{"formula": "Ni2In-type strontium hydride", "case": "valence-band holes", "xc": "HSE06 + SOC", "thermoelectric power (TEP) at 900 K with doping of 1e+18 per cubic centimetre [uV/K]": 548, "thermoelectric power (TEP) at 900 K with doping of 1e+19 per cubic centimetre [uV/K]": 351, "thermoelectric power (TEP) at 900 K with doping of 1e+20 per cubic centimetre [uV/K]": 163}
{"formula": "Nb2P4O15", "sg": "P2_1, no. 4", "case": "valence-band holes", "xc": "HSE06 + SOC", "remark": "The holes are so heavy that they may hop rather than move in bands, which the calculation assumes", "thermoelectric power (TEP) at 900 K with doping of 1e+18 per cubic centimetre [uV/K]": 856, "thermoelectric power (TEP) at 900 K with doping of 1e+19 per cubic centimetre [uV/K]": 658, "thermoelectric power (TEP) at 900 K with doping of 1e+20 per cubic centimetre [uV/K]": 460, "thermoelectric power (TEP) at 900 K with doping of 1e+21 per cubic centimetre [uV/K]": 264}
{"formula": "zinc telluride", "case": "conduction-band electrons", "xc": "r2SCAN + SOC", "thermoelectric power (TEP) at 900 K with doping of 1e+18 per cubic centimetre [uV/K]": -430, "thermoelectric power (TEP) at 900 K with doping of 1e+19 per cubic centimetre [uV/K]": -260, "thermoelectric power (TEP) at 900 K with doping of 1e+20 per cubic centimetre [uV/K]": -187}
{"formula": "BiInO4", "sg": "P2/c, no. 13", "case": "conduction-band electrons", "xc": "r2SCAN + SOC", "remark": "The undoped crystal's own electrons and holes change the coefficient by 10 μV/K or more up to 10¹⁹ per cm³ at 600 K and up to 10¹⁹ at 900 K, and the second set's often at heavier doping and lower temperature too. Those values hang on the gap, and on giving electrons and holes the same relaxation time. r2SCAN usually makes a gap too narrow. HSE06 gives these bands a gap of 1.16 eV", "thermoelectric power (TEP) at 900 K with doping of 1e+18 per cubic centimetre [uV/K]": -129, "thermoelectric power (TEP) at 900 K with doping of 1e+19 per cubic centimetre [uV/K]": -126, "thermoelectric power (TEP) at 900 K with doping of 1e+20 per cubic centimetre [uV/K]": -76}
{"formula": "inverse spinel magnesium orthostannate", "sg": "Imma, no. 74", "case": "valence-band holes", "xc": "r2SCAN + SOC", "thermoelectric power (TEP) at 900 K with doping of 1e+18 per cubic centimetre [uV/K]": 872, "thermoelectric power (TEP) at 900 K with doping of 1e+19 per cubic centimetre [uV/K]": 674, "thermoelectric power (TEP) at 900 K with doping of 1e+20 per cubic centimetre [uV/K]": 476, "thermoelectric power (TEP) at 900 K with doping of 1e+21 per cubic centimetre [uV/K]": 276}
{"formula": "AgCdInSe3", "sg": "Cm, no. 8", "case": "conduction-band electrons", "xc": "HSE06 + SOC", "thermoelectric power (TEP) at 900 K with doping of 1e+18 per cubic centimetre [uV/K]": -327, "thermoelectric power (TEP) at 900 K with doping of 1e+19 per cubic centimetre [uV/K]": -173}
{"formula": "Lu2ZnO4", "sg": "C2/m, no. 12", "case": "valence-band holes", "xc": "r2SCAN + SOC", "thermoelectric power (TEP) at 900 K with doping of 1e+18 per cubic centimetre [uV/K]": 849, "thermoelectric power (TEP) at 900 K with doping of 1e+19 per cubic centimetre [uV/K]": 650, "thermoelectric power (TEP) at 900 K with doping of 1e+20 per cubic centimetre [uV/K]": 452, "thermoelectric power (TEP) at 900 K with doping of 1e+21 per cubic centimetre [uV/K]": 257}
{"formula": "Pb2O(SeO4)", "sg": "C2/m, no. 12", "case": "conduction-band electrons", "xc": "r2SCAN + SOC", "thermoelectric power (TEP) at 900 K with doping of 1e+18 per cubic centimetre [uV/K]": -622, "thermoelectric power (TEP) at 900 K with doping of 1e+19 per cubic centimetre [uV/K]": -424, "thermoelectric power (TEP) at 900 K with doping of 1e+20 per cubic centimetre [uV/K]": -232, "thermoelectric power (TEP) at 900 K with doping of 1e+21 per cubic centimetre [uV/K]": -79}
{"formula": "Ca2LaSbO6", "sg": "P2_1/c, no. 14", "case": "conduction-band electrons", "xc": "r2SCAN + SOC", "thermoelectric power (TEP) at 900 K with doping of 1e+18 per cubic centimetre [uV/K]": -686, "thermoelectric power (TEP) at 900 K with doping of 1e+19 per cubic centimetre [uV/K]": -489, "thermoelectric power (TEP) at 900 K with doping of 1e+20 per cubic centimetre [uV/K]": -300, "thermoelectric power (TEP) at 900 K with doping of 1e+21 per cubic centimetre [uV/K]": -148}
{"formula": "AgAsO3", "sg": "C2/m, no. 12", "case": "valence-band holes", "xc": "HSE06 + SOC", "thermoelectric power (TEP) at 900 K with doping of 1e+18 per cubic centimetre [uV/K]": 740, "thermoelectric power (TEP) at 900 K with doping of 1e+19 per cubic centimetre [uV/K]": 541, "thermoelectric power (TEP) at 900 K with doping of 1e+20 per cubic centimetre [uV/K]": 344, "thermoelectric power (TEP) at 900 K with doping of 1e+21 per cubic centimetre [uV/K]": 154}
{"formula": "spinel MgGa2O4", "sg": "Fd-3m", "case": "electrons", "xc": "HSE06 + SOC", "thermoelectric power (TEP) at 900 K with doping of 1e+18 per cubic centimetre [uV/K]": -486, "thermoelectric power (TEP) at 900 K with doping of 1e+19 per cubic centimetre [uV/K]": -291, "thermoelectric power (TEP) at 900 K with doping of 1e+20 per cubic centimetre [uV/K]": -119}
{"formula": "rutile magnesium fluoride", "sg": "P4_2/mnm, no. 136", "case": "valence-band holes", "xc": "HSE06 + SOC", "thermoelectric power (TEP) at 900 K with doping of 1e+18 per cubic centimetre [uV/K]": 812, "thermoelectric power (TEP) at 900 K with doping of 1e+19 per cubic centimetre [uV/K]": 614, "thermoelectric power (TEP) at 900 K with doping of 1e+20 per cubic centimetre [uV/K]": 417, "thermoelectric power (TEP) at 900 K with doping of 1e+21 per cubic centimetre [uV/K]": 234}
{"formula": "ZnV2O6", "sg": "Pbcn", "case": "electrons", "xc": "r2SCAN + SOC", "remark": "The electrons are so heavy that they may hop rather than move in bands, which the calculation assumes", "thermoelectric power (TEP) at 900 K with doping of 1e+18 per cubic centimetre [uV/K]": -851, "thermoelectric power (TEP) at 900 K with doping of 1e+19 per cubic centimetre [uV/K]": -653, "thermoelectric power (TEP) at 900 K with doping of 1e+20 per cubic centimetre [uV/K]": -455, "thermoelectric power (TEP) at 900 K with doping of 1e+21 per cubic centimetre [uV/K]": -259}
{"formula": "cesium trifluoromethoxide", "sg": "P2_1/c, no. 14", "case": "valence-band holes", "xc": "HSE06 + SOC", "remark": "The holes are so heavy that they may hop rather than move in bands, which the calculation assumes", "thermoelectric power (TEP) at 900 K with doping of 1e+18 per cubic centimetre [uV/K]": 898, "thermoelectric power (TEP) at 900 K with doping of 1e+19 per cubic centimetre [uV/K]": 700, "thermoelectric power (TEP) at 900 K with doping of 1e+20 per cubic centimetre [uV/K]": 502, "thermoelectric power (TEP) at 900 K with doping of 1e+21 per cubic centimetre [uV/K]": 303}
{"formula": "Ba3CaPdO6", "sg": "R-3c, no. 167", "case": "valence-band holes", "xc": "r2SCAN + SOC", "thermoelectric power (TEP) at 900 K with doping of 1e+18 per cubic centimetre [uV/K]": 784, "thermoelectric power (TEP) at 900 K with doping of 1e+19 per cubic centimetre [uV/K]": 586, "thermoelectric power (TEP) at 900 K with doping of 1e+20 per cubic centimetre [uV/K]": 389, "thermoelectric power (TEP) at 900 K with doping of 1e+21 per cubic centimetre [uV/K]": 201}
{"formula": "Na2ZnAlF7", "sg": "Imma", "case": "electrons", "xc": "r2SCAN + SOC", "thermoelectric power (TEP) at 900 K with doping of 1e+18 per cubic centimetre [uV/K]": -561, "thermoelectric power (TEP) at 900 K with doping of 1e+19 per cubic centimetre [uV/K]": -364, "thermoelectric power (TEP) at 900 K with doping of 1e+20 per cubic centimetre [uV/K]": -177}